| Compound | Method | Remark | Result |
|---|---|---|---|
| cubic MgS(100)/orthorhombic Si₂CN₄(100) | r2SCAN+rVV10 | - | work of separation 0.676 J/m²; shortest distance across 2.02 Å; interface dipole -1.53 eV |
| CaZrO₃(001)/RuAl(110) interface | r2SCAN+rVV10 | this method failed a lab check: a work of adhesion's change between two substrates | work of separation 1.47 J/m²; work of adhesion (at most twice the metal's surface energy) 1.47 J/m²; contact angle 117 degrees |
| Pm-3m Ti3AlN(110) on P63/mmc Ru(0001), fit 2 | r2SCAN+rVV10 | - | work of separation 5.15 J/m²; shortest distance across 2.36 Å; contact potential -1.68 eV |
| face-centered cubic Pt(100)/tetragonal SrWO₄(001) | r2SCAN+rVV10 | this method failed a lab check: work of separation | work of separation 0.784 J/m² |